Computed values

Task: estimate the HSE06 hybrid DFT result for B<sub>7</sub>NP<sub>6</sub> [I-4m2].
Answer: volume per atom 11 Å³/atom

Q: What does DFT (PBEsol) give for LaCu5F8 [I-4m2] (remark: without LO-TO splitting)?
A: The top zone-centre optical mode is 538 cm^-1.

Q: What does DFT (PBEsol) give for Ag<sub>4</sub>TiTe<sub>3</sub>S [Cm]?
A: The bulk modulus B is 49 GPa.

Q: What does DFT (PBEsol) give for Rb<sub>2</sub>BiSbO<sub>4</sub> [C2]?
A: The volume per atom is 21 Å³/atom.